Calculated properties

interstitial O near the interface of SiO2 on Si(110) (5.7 Å into the amorphous SiO2 from interface 2, bonded to 1 H + 1 O at charge 0, bonded to 1 H + 1 Si at charge -2) was studied in HSE (remark: one site in one model; the defect moves or rebonds away from this site; not converged with the cell's size; this method missed its lab check), where its effective U for charge state -1 equals -0.92 eV.
A C atom (bonded to 3 H and N; one of 8 alike) of intact adsorbed Ti(NMe2)4 on p(2×2) asymmetric-dimer reconstruction of clean Ge(100) (surface coverage 0.78 nm⁻²) was studied in PBEsol ΔSCF on r2SCAN+rVV10 geometries (remark: its lab check passed, but had no case like this), where its C 1s binding energy (referenced to the vacuum level of the adsorbate-free surface, calibrated to one measured line) equals 290.61 eV.
Within GGA-PBEsol, the (7 11 9) surface of TiN (space group Fm-3m) (unreconstructed, vicinal to N-ended (111), second lowest-energy edge termination in PBEsol at midway chemical potentials, whose least coordinated atom is N with 2 neighbours, stoichiometric) (remark: not checked against measurements; may include a rearrangement that the flat terrace's cell can't make) is found to have an E_surf (chemical potentials midway between the pure elements' limits) of 4.01 J m-2.
The H–Be complex (Hᵢ–Be_Al) in cubic aluminum arsenide (lowest-energy structure taken separately for each charge) was studied in HSE (remark: not checked against measurements), where its P_min (q = 0), lowest principal value of the elastic dipole tensor Pij (P > 0 for expansion) equals -1.7 eV, its median of the three elastic dipole tensor eigenvalues for the defect with charge 0 (positive when the crystal tends to expand) equals -1.7 eV and its highest principal component of the elastic dipole tensor, P_max (charge state 0, positive for expansion of the host) equals 2.2 eV.
gaseous Cr(CO)5 (name: pentacarbonylchromium) was studied in G0W0@ωB97X-D3(BJ)//ωB97X-D3(BJ) (remark: not checked against measurements), where its ionization energy of occupied level 1, counted from the highest, degenerate levels grouped equals 8.0 eV, its ionization energy of occupied level 2, counted from the highest, degenerate levels grouped equals 8.2 eV, its ionization energy of occupied level 3, counted from the highest, degenerate levels grouped equals 14.1 eV, its ionization energy of occupied level 4, counted from the highest, degenerate levels grouped equals 14.1 eV, its ionization energy of occupied level 5, counted from the highest, degenerate levels grouped equals 14.2 eV and its ionization energy of occupied level 6, counted from the highest, degenerate levels grouped equals 14.7 eV.
Si(CH₂CH₂CF₃)(CH₃)₂-OSiH₃ (cluster model of a silylated oxide or low-k film) undergoing Si-O bond cleavage by F⁻ in water (3 added explicit waters, c(etchant) = 1 mol/L, along the associative path) was studied in PBE0-D3(BJ)/SMD//B3LYP-D4 (remark: this method missed its lab check), where its ΔG(separated reactants → reactant complex) at 25 °C equals 38.7 kJ/mol, its Gibbs free energy of the first transition state (Si-F bond formation) relative to the separated reactants at 25 °C equals 96.3 kJ/mol, its Gibbs free energy of the intermediate (adduct) relative to the separated reactants at 25 °C equals 88.3 kJ/mol, its Gibbs free energy change ΔG on going from the separated reactants to the second TS (Si–O scission) at 25 °C equals 89.6 kJ/mol and its ΔG of the product complex vs. separated reactants (25 °C) equals 58.0 kJ/mol.
the F-decorated V_O near the interface of SiO₂ on the polar faces of 4H-polytype SiC (2.6 Å inside the amorphous SiO₂ layer from interface 1, which it forms with the Si face ((0001)) of 4H-SiC) was studied in HSE (remark: one site in one model; shallow levels aren't counted; the passivant doesn't stay bonded at the defect; a nearby site is lower; a lower state of another sort isn't counted), where its thermodynamically stable charge state with EF at the 4H-SiC valence band maximum equals 1 e and its q(EF = EC), 4H-SiC equals -1 e.
Within r2SCAN + Kubo-Greenwood on PBEsol geometries, randomly placed Cr atoms on Mo sites in Mo (space group Im-3m) (6.0 per 100 lattice sites, begun with parallel moments, atoms at rest, averaged over directions) (remark: the extrapolation to zero broadening is over 20% unsure; some moments ended antiparallel, which may not be the lowest order; this functional tends to overestimate metals' moments) is found to have a residual electrical resistivity of the up-spin subband alone (initial moments taken as spin up) of 3.2 μΩ·cm and a spin-resolved residual resistivity for spin opposite to the starting magnetization of 2.2 μΩ·cm.
Within HSE, an Ag-for-Si substitution in zinc-blende Si₀.₅Ge₀.₅ (chemically ordered alloy, total spin moment of 1 μ_B in the 0 charge state and 2 μ_B in the -1 charge state) (remark: the spin is unsure; such values missed their lab check) is found to have a reorganization energy in charge state 0, from the optimized geometry of charge state -1 of 0.08 eV, a mean number of phonons emitted (Huang–Rhys factor) on relaxing in charge state 0 from the charge -1 geometry of 5.9, a ħω_eff, charge state q = 0, along the 0/-1 configuration coordinate of 14 meV, a reorganization energy in charge state -1, from the optimized geometry of charge state 0 of 0.09 eV, a mean number of phonons emitted (Huang–Rhys factor) on relaxing in charge state -1 from the charge 0 geometry of 6.0 and a ħω_eff, charge state q = -1, along the 0/-1 configuration coordinate of 15 meV.
Within r2SCAN on HSE06 geometries, an Au-for-Ge substitution in rutile germanium dioxide (space group P4₂/mnm) (charge 0, spin 1/2, about C2h symmetry, nucleus: O with 2 Ge at 1.87 to 1.92 Å and 1 Au at 1.96 Å, 1.96 Å from the atom with the most spin, mean of 2 alike) (remark: in a test radical the isotropic part was over 25% off the all-electron value) is found to have an a_iso(¹⁷O) of -9.25 MHz and a ¹⁷O anisotropic hfi parameter (A∥ − a)/2 of -2.28 MHz.
a bilayer of α-In2Se3-type Al2Se3 (fourfold side down) on α-In2Se3-type Al2Se3 (fourfold side up) sliding from AcBbA BcCaB to AcBbA CaAbC stacking (sites lettered from the bottom, anions in capitals) was studied in rev-vdW-DF2 (remark: not checked against measurements; sensitive to the choice of valence shells), where its energy per unit length of a shear soliton (FK model) equals 0.706 eV/nm, its tensile-type domain boundary energy (Frenkel-Kontorova) equals 1.199 eV/nm and its domain wall width w_tensile (FK model) equals 7.95 nm.
Within r²SCAN, Os diffusing by the vacancy mechanism in hexagonal ruthenium (space group P6₃/mmc) (replacing ruthenium, with a ruthenium-site vacancy as its partner) (remark: not checked against measurements) is found to have a migration barrier in all three dimensions of 2.70 eV, a highest saddle-point energy for solute jumps, relative to the most stable solute–vacancy pair of 2.70 eV and a vacancy–solute binding energy, positive for attraction of 0.02 eV.
The band of the O-H stretch of hydrogen-bonded OH bonded to three Al (the 3rd highest in wavenumber of 3 such; one mode per cell) at the reacting site after the step O-H* + SiMe3(NMe2) → O-SiMe3* + HNMe2 on hydroxylated α-Al2O3(1-102), with 4.1 terminal OH and 4.1 bridging OH per nm² (1.2 nm² cell) was studied in rev-vdW-DF2 (remark: such values missed their lab check in r2SCAN+rVV10; the product may have lower forms), where its vibrational frequency in the harmonic approximation equals 2643 1/cm.
the reaction Hf(cyclo[CCHCHCHCH])(N(CH3)2)3* → Hf(N(CH3)2)3* + cyclo[CCHCHCHCH]* on Si-terminated HfSi(210) (axes b < c < a) was studied in harmonic transition-state theory on r2SCAN+rVV10//rev-vdW-DF2 (remark: the same calculation in rev-vdW-DF2 missed its lab check on barriers), where its log10 of the reverse reaction rate per site in s⁻¹ at unit coverages and 300 °C equals -0.2.
The S–Ga complex (S_As–Ga_As) in ZB gallium arsenide (charge 0, spin 1/2, about C1 symmetry, nucleus: Ga with 3 As at 2.44 to 2.48 Å and 1 Ga at 2.52 Å, 2.52 Å from the atom with the most spin) was studied in PBEsol on HSE06 geometries (remark: sensitive to the k-mesh; the isotropic part lacks core polarization), where its isotropic hyperfine parameter a(⁶⁹Ga) equals 357 MHz and its ⁶⁹Ga anisotropic hyperfine parameter b (A∥ = a + 2b) equals 45.9 MHz.
Within PBEsol on HSE06 geometries, the Ta–Si complex (Ta_Hf–Si_Hf) in polar orthorhombic hafnium oxide (space group Pca2₁) (charge -2, spin 1/2, about C1 symmetry, nucleus: Ta with 7 O at 1.99 to 2.34 Å, part of the defect and with the most spin) (remark: transition-metal guests' couplings missed their lab check; the electron may be partly the host's own; the orbital term is left out, and may be large; the isotropic part lacks core polarization) is found to have a dipolar hyperfine coupling constant of ¹⁸¹Ta (T in A∥ = a_iso + 2T) of -68.0 MHz.
N₂O* dissociation to NO* and N* on the Ir(111) surface with 1.9 preadsorbed EtCp ligands per nm² (1.61 nm² of surface per periodic cell) was studied in harmonic transition-state theory on r2SCAN+rVV10//rev-vdW-DF2 (remark: the same calculation in rev-vdW-DF2 missed its lab check on clean surfaces' barriers; the layer rearranges into a lower form than its reference), where its log10 of the reverse reaction rate per site in s⁻¹ at unit coverages and 300 °C equals -2.0.
Within r2SCAN-D4/SMD//B3LYP-D4, the cleavage of the Si–O bond by aqueous HF₂⁻ in the SiH(GeH₃)₂-OH cluster model of SiGe (3 added explicit waters, c(etchant) = 1 mol/L, along the associative path) (remark: this method missed its lab check) is found to have a ΔG(separated reactants → reactant complex) at 25 °C of 14.1 kJ/mol, a Gibbs free energy of the first transition state (Si-F bond formation) relative to the separated reactants at 25 °C of 46.5 kJ/mol, a Gibbs free energy of the intermediate (adduct) relative to the separated reactants at 25 °C of 33.5 kJ/mol, a free energy of the second transition state (Si–O bond breaking and 2 hydrogen transfers) with respect to the isolated reactants at 25 °C of 40.3 kJ/mol and a ΔG of the product complex vs. separated reactants (25 °C) of 3.3 kJ/mol.
Within HSE06 + one-dimensional multiphonon theory, Cd on Si's site in diamond cubic Si (space group Fd-3m) (net spin 1 μB at charge -1 and 0 μB at charge -2) (remark: the carrier changes its orbital on the way; such values missed their lab check badly, and real capture can be far faster) is found to have a direct multiphonon-emission cross section for conduction-band electron capture at 300 K, q = -1 of 2.2e-18 cm², a direct multiphonon-emission cross section for conduction-band electron capture at 150 K, q = -1 of 3.3e-19 cm², a direct multiphonon-emission cross section for conduction-band electron capture at 450 K, q = -1 of 5e-18 cm², an electron trapping coefficient at 300 K via direct multiphonon emission, trap charge state -1 prior to capture of 4.6e-11 cm³/s and an Eσ for electron capture near 300 K, initial charge state q = -1 of 0.06 eV.
an isolated Ge atom dissolved in a-SiOₓ of composition x = 1.5 (net charge +1, mean of per-cell minimum-energy sites) was studied in r²SCAN (remark: the glass is a bond-switching model; charge or spin leaves the guest in some cells), where its net spin moment equals 1 Bohr magnetons.
Within ωB97X-D3(BJ), an intermediate of the gas-phase ligand exchange Sc(Me-amd)Cp2 + AlH3 → ScH(Me-amd)Cp + AlH2Cp (singlet, with both the old and the new bonds; Me-amd: N,N'-dimethylacetamidinate) is found to have a Sc-C bond length (bond that breaks during the reaction) of 2.46 Å, a Mayer bond order of the Sc–C bond broken in the reaction of 0.63, an Al-H bond length (bond that breaks during the reaction) of 1.64 Å, a Mayer bond order of the Al–H bond broken in the reaction of 0.57, a distance between the Sc and H atoms that become bonded in the reaction of 1.98 Å and a Mayer bond index of the Sc-H bond that the reaction creates of 0.39.
Within HSE, Y,Ce-codoped m-HfO₂ (P21/c), 6.25% Y and 3.12% Ce per cation site, compensating V_O on 1.56% of O sites (fully relaxed Hf₂₉Y₂CeO₆₃ supercell, one special quasi-random structure) (remark: not checked against measurements) is found to have a calculated Eg (counting any defect levels) of 3.74 eV.
Within optB88-vdW//rev-vdW-DF2, 8 Ti(CH₃)Cl₃ (g) + 2 SiH₄ (g) → TiSi₂ (s) + 3 TiCl₄ (g) + 4 TiCl₃ (g) + 8 CH₄ (g) (remark: this method missed its lab check, putting depositions too far uphill) is found to have a reaction energy without zero-point or thermal corrections of -3.17 eV, a ΔrG at 200 °C, pi = 1 bar for every gas of -5.02 eV, a ΔrG at 300 °C, pi = 1 bar for every gas of -5.52 eV and a ΔrG at 400 °C, pi = 1 bar for every gas of -6.00 eV.
Within LC-ωPBE-D3(BJ)/SMD//B3LYP-D4, the aqueous oxidation of the Ge-Ge bond of Ge(OGeH3)3-GeH3 (a cluster model of germanium under its native oxide) by HO2⁻ (stepwise oxidative pathway, 1 M etchant, 3 added explicit waters) (remark: this method missed its lab check; ωB97M-V's barriers for Ge and SiGe are far above those from measured etch rates) is found to have a maximum Gibbs energy rise from the reactants or any minimum to a later transition state at 25 °C of 106.5 kJ/mol and a log10 of the per-bond transition state theory rate in s⁻¹ at 25 °C in 1 M etchant of -5.9.
Within r2SCAN+rVV10, HfO₂ (polar orthorhombic, Pca2_1) co-doped with La on 3.12% and Y on 3.12% of cation sites, with charge-compensating vacancies on 1.56% of the O sublattice (no applied stress, Hf₃₀LaYO₆₃ quasirandom supercell (one configuration), homogeneous reversal via polar-spacer layer interchange) is found to have an average anion displacement relative to the cations of 0.530 Å and an average dynamical charge per anion along the switching path of -1.94 e.
An O atom (neighbours Zn at 1.95 Å (which has 4 O), Ga at 1.95 Å (4 O), Zn at 1.97 Å (4 O), Ga at 2.03 Å (4 O); 2.38 Å from the defect) at an O vacancy holding one H (charge -1; as H on metal; the missing O was bonded to 2 Ga and 1 Zn; nearest metals Ga at 1.4 Å, Zn at 1.9 Å, Ga at 2.3 Å, Ga at 3.0 Å and Zn at 3.4 Å) in am-InGaZnO₄ was studied in r2SCAN ΔSCF (remark: not checked against measurements; a learned potential made the glass; it may ionize in a larger cell; metals trap two of the electrons, and in HSE06 such forms are almost never as stable as charge +1; without the cell's charged background, about 0.2 eV higher per unit of positive charge), where its O 1s XPS binding energy shift vs. the mean over O atoms in the defect-free film equals 0.14 eV.
An O atom (bonded to 2 Ga and 1 Zn; 3.02 Å from the defect) at an O vacancy (charge +2; the missing O was bonded to 3 Ga; nearest metals Ga at 1.5 Å, Ga at 2.0 Å, Ga at 2.8 Å, Ga at 3.0 Å and Ga at 3.4 Å) in amorphous gallium zinc oxide with an atomic Ga:Zn ratio of 5:1 was studied in HSE06 on r2SCAN geometries (remark: such values missed their lab check; a learned potential made the glass), where its ¹⁷O QCC (C_Q) equals 5.09 MHz.
An O atom (bonded to 4 In; 3.48 Å from the defect) at interstitial H (charge +1; as a hydroxyl; nearest metals In at 2.6 Å, In at 2.7 Å, In at 2.7 Å, In at 2.8 Å and In at 2.8 Å) in amorphous indium zinc oxide with an atomic In:Zn ratio of 5:1 was studied in LAK on r2SCAN geometries (remark: such values missed their lab check; a learned potential made the glass; the sign means little, as η is near 1), where its ¹⁷O QCC (C_Q) equals -1.75 MHz.
An O atom (bonded to 1 In and 3 Zn; 3.61 Å from the defect) at an O vacancy (charge 0; the missing O was bonded to 1 Ga and 3 Zn; nearest metals Ga at 1.4 Å, Zn at 1.7 Å, Zn at 1.8 Å, Zn at 2.5 Å and Zn at 3.5 Å) in amorphous multicomponent oxide with In, Ga and Zn cations in a mole ratio of 1:3:6 was studied in r²SCAN (remark: such values missed their lab check; a learned potential made the glass), where its ¹⁷O QCC (C_Q) equals -2.74 MHz and its quadrupolar asymmetry equals 0.35.
One triplet O2 molecule in As₂Se₃ in non-crystalline form (in the limiting constriction of one cell, whose centre lies 1.95 Å from the nearest atom of the undistorted network, shortest contact 2.74 Å for O···As) was studied in rev-vdW-DF2 on r2SCAN+rVV10 geometries (remark: not checked against measurements; a learned potential made the glass; the search can miss sites where the gas takes an electron or reacts; the top is approximate, as no saddle converged), where its ETS − E_gas for permeation (TS: highest point of the easiest path through the glass, gas: free-gas reference state) equals 0.47 eV and its Ea for diffusion (highest transition state on the easiest route through the glass vs. the most stable site) equals 0.62 eV.
Cl on O's site next to Ta on Zr's site in monoclinic ZrO2 (space group P21/c) (charge +1, spin 1/2, on the O site with 3 Zr at a mean 2.09 Å, about C1 symmetry, nucleus: Ta with 6 O at 2.03 to 2.20 Å and 1 Cl at 2.37 Å, part of the defect and with the most spin) was studied in HSE (remark: transition-metal guests' couplings missed their lab check; much of the isotropic part may be the PAW potential's error; the PAW potential made test molecules' isotropic parts too large; the orbital term is left out, and may be large; the isotropic part lacks core polarization; in a test radical the isotropic part was over 25% off the all-electron value), where its ¹⁸¹Ta isotropic hyperfine constant a equals -417 MHz.
An O atom (bonded to 3 In and 1 Zn; 2.74 Å from the defect) at an O vacancy holding one H (charge +1; as H on metal; the missing O was bonded to 1 In, 1 Ga and 2 Zn; nearest metals Zn at 1.9 Å, Zn at 2.0 Å, Ga at 2.1 Å, In at 2.4 Å and In at 3.3 Å) in amorphous multicomponent oxide with In, Ga and Zn cations in a mole ratio of 2:3:1 was studied in r²SCAN (remark: not checked against measurements; a learned potential made the glass; without the cell's charged background, about 0.2 eV higher per unit of positive charge; with the core hole its sign may differ), where its initial-state contribution to the O 1s binding energy shift from the average over O atoms in the defect-free film equals -0.04 eV and its O 1s binding energy shift in the initial-state approximation, relative to the same atom without the defect equals 0.12 eV.